DFT results

We ran transition-state theory on r2SCAN+rVV10 on the reaction [C4H10O3P]* + MoCl5 → Cl* + [C4H10O3P]MoCl4* at a full inhibitor layer of butylphosphonic acid (bound by BuPO3H2 → PC4H10O3* + ½ H2; 5.7 per nm²), less one molecule per cell, on clean Ru(0001) (10 Pa gas pressure, 1.57 nm² cell) (remark: not checked against measurements; each molecule is taken to wait as the bound ion; from a constrained structure, not a true saddle; includes a rearrangement of the surface; other bonds change too; the adsorbed precursor is ionized, so this holds only at about one per cell; the reference layer relaxed to a lower form; the top may be a constrained point on the way into the layer; with estimated vibrations) and found that its lg(r_net / s⁻¹) per site, competing pathways excluded, T = 250 °C is 1.9, its lg(r_net / s⁻¹) per site, competing pathways excluded, T = 400 °C is 3.8 and its lg(r_net / s⁻¹) per site, competing pathways excluded, T = 550 °C is 3.9. We ran transition-state theory on ωB97M-V//r2SCAN+rVV10 on the reaction Mo(CO)6 → Mo(CO)5* + CO at a full inhibitor layer of 2,2,6,6-tetramethyl-3,5-heptanedione (enol) (bound by Hthd + OH* → C11H19O2* + H2O; 1.8 per nm²) on amorphous Al2O3 with 7.2 OH per nm² (1.11 nm² cell, gas at 10 Pa) (remark: not checked against measurements; a structure isn't fully relaxed; from a constrained structure, not a true saddle; one patch of a glass that a learned potential made; the final products' energy is unknown; the slab has a lower form; with estimated vibrations) and found that its lg(r_net / s⁻¹) per site, competing pathways excluded, T = 150 °C is -51.6, its lg(r_net / s⁻¹) per site, competing pathways excluded, T = 250 °C is -41.8 and its lg(r_net / s⁻¹) per site, competing pathways excluded, T = 350 °C is -35.1.